Within r2SCAN, KZn4P3 [R-3m] is found to have a ΔEf of -0.41 eV per atom.

MnSnSb2O8 [Cmmm] was studied in r2SCAN+U, where its ΔEf equals -1.81 eV per atom.

Ni2O(SO4) [C2/m] was studied in r2SCAN+U, where its ΔEf equals -1.38 eV per atom.

NiPdTe [Pnma] was studied in r2SCAN, where its ΔEf equals -0.24 eV per atom.

SrAg2GeSeS3 [P1] was studied in r2SCAN, where its ΔEf equals -0.86 eV per atom.

Ag2NiPdO4 [P2/m] was studied in r2SCAN+U, where its ΔEf equals -0.70 eV per atom.

Within r2SCAN+U, Cu2NiO4 [I41/a] is found to have a ΔEf of -0.78 eV per atom.

Within r2SCAN, MoP2 [Cmc21] is found to have a ΔEf of -0.56 eV per atom.

Within r2SCAN, Ba3Bi2TeO9 [P-3c1] is found to have a ΔEf of -2.10 eV per atom.

Within r2SCAN, Li5Ni3N3 [P-62m] is found to have a ΔEf of -0.41 eV per atom.

Within r2SCAN, CrB-type ZrSi is found to have a ΔEf of -0.98 eV per atom. Experimentally, ZrSi (phase not stated) has a formation enthalpy of -149.5 kJ/mol.

Within r2SCAN+U, Ba2NiRhO6 [Fm-3m] is found to have a ΔEf of -1.90 eV per atom.

Within r2SCAN, FeSi-type RuSi is found to have a ΔEf of -0.66 eV per atom. When RuSi (phase not stated) is measured, the formation enthalpy is -84.098 kJ/mol.

Within r2SCAN, SnNb3S6 [P6322] is found to have a ΔEf of -1.18 eV per atom.

AuAlTe2 [Ibam] was studied in r2SCAN+rVV10, where its ΔEf equals -0.34 eV per atom.

SrTa2O6 [C2/m] was studied in r2SCAN, where its ΔEf equals -3.24 eV per atom.

CrAs2 [C2/m] was studied in r2SCAN, where its ΔEf equals -0.09 eV per atom.

CoP2O6 [C2/c] was studied in r2SCAN+U, where its ΔEf equals -2.23 eV per atom.

Within r2SCAN+rVV10, fluorite-type SrCl2 [Fm-3m] is found to have a ΔEf of -2.92 eV per atom. When it is measured, the formation enthalpy is -828.9 kJ/mol (cubic, 298 K).

Within r2SCAN+U, Sr3TiVO7 [I4mm] is found to have a ΔEf of -3.20 eV per atom.

Within r2SCAN+rVV10, P2TeO7 [P-1] is found to have a ΔEf of -1.94 eV per atom. When P2TeO7 (phase not stated) is measured, the formation enthalpy is -1925.9 kJ/mol, or -1.9961 eV/atom (298 K).

NH4BePO4 [Pna21] was studied in r2SCAN, where its ΔEf equals -1.67 eV per atom.

Within r2SCAN+U, AgPdCrO4 [Imma] is found to have a ΔEf of -1.16 eV per atom.

Within r2SCAN+U, SrZnNiF6 [P-31c] is found to have a ΔEf of -3.04 eV per atom.

Ba3CrN3 [P63/m] was studied in r2SCAN, where its ΔEf equals -0.94 eV per atom.

CsYbS2 [R-3m] was studied in r2SCAN+rVV10, where its ΔEf equals -1.94 eV per atom.

Sc2Se3 [C2/m] was studied in r2SCAN, where its ΔEf equals -1.97 eV per atom.

Within r2SCAN, Li3AlN2 [Ia-3] is found to have a ΔEf of -0.99 eV per atom. In experiments on Li3AlN2 (Ia-3), the formation enthalpy is -567.8 kJ/mol (cubic, 298 K, oxide melt solution calorimetry).

Within r2SCAN, Ag2GeO3 [Cmc21] is found to have a ΔEf of -0.95 eV per atom.

WNi4 [I4/m] was studied in r2SCAN, where its ΔEf equals -0.06 eV per atom.

Within r2SCAN+U, AgNiAuO4 [Imma] is found to have a ΔEf of -0.41 eV per atom.

Cu2HgSiSe4 [I-42m] was studied in r2SCAN, where its ΔEf equals -0.35 eV per atom.